Within r2SCAN+rVV10, yttrium- and hydrogen-doped tetragonal ZrO₂ (space group P42/nmc) with Y on 3.12% of the cation sites and H on 1.56% of the anion sites (stress-free, one quasi-random Zr31YO63H cell) is found to have an effective coordination of Y atoms of 7.6, a mean interatomic distance from Y to its bonded neighbors of 2.272 Å, an effective coordination of Zr atoms of 6.7, a mean interatomic distance from Zr to its bonded neighbors of 2.155 Å, an effective coordination of O atoms of 3.4 and a mean interatomic distance from O to its bonded neighbors of 2.158 Å.